DFT results

Crystal & Symmetry & Theory & Result \\
\hline
MnFeIrSi & F$\bar{4}$3m, cubic & DFT-r2SCAN & real dielectric function ε$_{1}$(633 nm) 8.3; absorptive part ε$_{2}$ of the complex permittivity for 633 nm light 16 \\
Ti$_{3}$Rh$_{4}$Zn & R$\bar{3}$m, rhombohedral & DFT-r2SCAN & absorption cross section per unit volume of a small sphere in water from 400 to 700 nm 8.0 μm²/μm³; absorption cross section per unit volume of a small sphere in water from 700 to 1350 nm 5.4 μm²/μm³ \\
ZrPdSi$_{3}$ & P2/m, monoclinic & DFT-r2SCAN & plasma frequency ω$_{p}$ 3.22 eV; square root of the mean-square Fermi velocity 5.42 ×10⁵ m/s; ρλ 27.2 ×10⁻¹⁶ Ω m²; lowest Drude plasma frequency 2.38 eV; plasma frequency along the direction where it is highest 3.70 eV; resistivity scaling figure of merit ρλ for the best axis 21.3 ×10⁻¹⁶ Ω m² \\
MoFeNiPt & I-4m2 & DFT-r2SCAN & platinum 5d occupation number per atom 8.8; normalized first moment of the occupied Pt 5d projected density of states about E$_{F}$ -4.64 eV \\